According to GGA-PBEsol, a (11-20) film of NaAcTe2 (about 9 Å thick ({110} on the underlying cubic axes)) has an E_vac − E_CBM of 2.86 eV.

According to HSE, Au5Ag2In3 (001) in C2/c, monoclinic (film 10.3 angstroms in thickness) has a density of electronic states g(E) within roughly 0.2 eV on either side of the Fermi level of 0.264 states/eV per atom.

According to HSE, NaBi2NbO6 (010) in P21/c, monoclinic (film 12.1 angstroms in thickness) has an average nearest-neighbor distance of 2.027 Å, a z_max − z_min of the slab's atomic positions of 11.07 Å and a minimum distance between any two atoms of 1.786 Å.

According to r²SCAN, the (10-10) surface of Mg4IrRh3 in R-3m (5.0 Å film) has a surface formation energy of 1.83 J m⁻².

According to optB88-vdW, P substituting for C (next to 6 Zr) in Hf3Zr3C2N4 in P3m1 (1 in 6) has a density of electronic states g(E) within roughly 0.4 eV on either side of the Fermi level of 0.277 states/eV per atom.

At the GGA-PBEsol level, ordered In0.2Ga0.8P0.4Sb0.6 in R3m, rhombohedral shows a volume of 26.1 A^3/atom.

At the r2SCAN+SOC level, a neutral Sb-on-In antisite (site 3 of 3) in In3Al5P6Sb2 in Cm (48-atom cell, from the pure elements) (remark: doubtful: it includes the strain energy of another functional's geometry) shows a ΔE_f of 2.52 eV.

At the GGA-PBEsol level, the (110) surface of Rh3PtAl4 in P4/mmm (6.2 Å film) shows a density of electronic states g(E) within roughly 0.2 eV on either side of the Fermi level of 0.545 states/eV per atom.

According to MACE-MPA-0 (machine-learned potential), Mg4Zn3O7 in R3m, rhombohedral has a heat of formation of -2.23 eV/atom.

At the HSE12s level, YRu2Zn2C in P4/mmm shows an elastic stiffness constant C33 of 242.0 GPa, an elastic stiffness constant C44 of 65.84 GPa and a ν (Hill average) of 0.266.

According to MACE-MPA-0+D3(BJ) (machine-learned potential), a two-dimensional (2D) nanosheet of ordered Hf0.6Zr0.4Se2 in C2/m, monoclinic (2 monolayers) has a cleavage energy E_cl of 0.46 J m⁻².

According to GGA-PBEsol, NbV3As4Te4 in C2 has a magnetization M of 0.22 Bohr magnetons per atom.